Li-Nb-Os-Sn compound LiNbOsSn [No. 216] / rev-vdW-DF2 / volume per atom: 16.2 A^3/atom
Cs2Sn2Br3Cl2I [Amm2] / DFT (LDA) / volume per atom: 36.6 A^3/atom
Ti-Pt compound Ti₃Pt₄ [No. 139] / r2SCAN-L / volume per atom: 16.1 A^3/atom
BaAsO₃ [No. 225] / DFT-HSE06 / volume per atom: 12.9 A^3/atom
magnesium lead zinc selenide Mg₂PbZnSe₄ [No. 121] / DFT-PBEsol / volume per atom: 27.7 A^3/atom
MoTi₅CN₅ [No. 156] / DFT-r2SCAN / volume per atom: 9.7 A^3/atom
TaK₃S₂Se₂ [No. 42] / PET-OMAD-S (machine-learned potential) / volume per atom: 30.1 A^3/atom
zirconium iron oxide ZrFe₅O₃ [No. 157] / SevenNet-0 (machine-learned potential) / volume per atom: 13.3 A^3/atom
HfZr3Pd2 [P4mm], at 8 GPa / DFT-HSE06 / volume per atom: 18.8 A^3/atom
Zr-Zn-Ag-In compound Zr₂ZnAgIn₂ [No. 187] / DFT-PBEsol / volume per atom: 19.5 A^3/atom
Na3AuO [Pm-3m] / DFT-r2SCAN / volume per atom: 18.6 A^3/atom
zirconium niobium carbide ZrNb₃C₃ [No. 160], at 3 GPa / DFT-HSE06 / volume per atom: 12.6 A^3/atom